Simulation summary

- Zn2MnTaO6 (space group P1, no. 1): r2SCAN+U and HSE06 (remark: signs depend on the cell's orientation) piezoelectric strain coefficient (d21) -2.3 pC/N, piezoelectric strain coefficient (d22) 0.9 pC/N, piezoelectric strain coefficient (d23) 1.5 pC/N, piezoelectric strain coefficient (d24) 0.4 pC/N, piezoelectric strain coefficient (d25) -2.9 pC/N, piezoelectric strain coefficient (d26) -1.1 pC/N
- GeSi (space group P-6m2, no. 187): r2SCAN meta-GGA (remark: signs depend on the cell's orientation) piezoelectric strain coefficient (d22) 0.5 pC/N
- BaMgTe2O7 (space group Ama2): r2SCAN meta-GGA (remark: signs depend on the cell's orientation) piezoelectric strain coefficient (d15) 3.3 pC/N, piezoelectric strain coefficient (d24) -4.3 pC/N, piezoelectric strain coefficient (d31) -1.9 pC/N, piezoelectric strain coefficient (d32) -0.8 pC/N, piezoelectric strain coefficient (d33) 4.1 pC/N
- BaAu2SnSeS3 (space group P1, no. 1): r2SCAN+rVV10 and r2SCAN (remark: signs depend on the cell's orientation) piezoelectric strain coefficient (d31) 0.4 pC/N, piezoelectric strain coefficient (d32) 0.7 pC/N, piezoelectric strain coefficient (d33) -1.2 pC/N, piezoelectric strain coefficient (d34) 1.3 pC/N, piezoelectric strain coefficient (d35) -0.6 pC/N, piezoelectric strain coefficient (d36) 4.7 pC/N
- Y2P4O13 (space group C2221, no. 20): r2SCAN meta-GGA (remark: signs depend on the cell's orientation) piezoelectric strain coefficient (d14) -0.1 pC/N, piezoelectric strain coefficient (d25) 0.1 pC/N, piezoelectric strain coefficient (d36) -0.2 pC/N
- MnAl2TiO6 (space group R3, no. 146): r2SCAN+U and HSE06 (remark: signs depend on the cell's orientation) piezoelectric strain coefficient (d11) -3.4 pC/N, piezoelectric strain coefficient (d14) 4.9 pC/N, piezoelectric strain coefficient (d15) -1.8 pC/N, piezoelectric strain coefficient (d22) -0.7 pC/N, piezoelectric strain coefficient (d31) -0.2 pC/N, piezoelectric strain coefficient (d33) 3.5 pC/N
- Ba4Lu6O13 (space group Iba2, no. 45): r2SCAN meta-GGA (remark: signs depend on the cell's orientation) piezoelectric strain coefficient (d15) -2.8 pC/N, piezoelectric strain coefficient (d24) -2.4 pC/N, piezoelectric strain coefficient (d31) 0.1 pC/N, piezoelectric strain coefficient (d32) -3.1 pC/N, piezoelectric strain coefficient (d33) -0.4 pC/N
- Bi3CoO7 (space group Ama2, no. 40): r2SCAN+U (remark: signs depend on the cell's orientation) piezoelectric strain coefficient (d15) 13.4 pC/N, piezoelectric strain coefficient (d24) 7.7 pC/N, piezoelectric strain coefficient (d31) 0.0 pC/N, piezoelectric strain coefficient (d32) 2.6 pC/N, piezoelectric strain coefficient (d33) 0.6 pC/N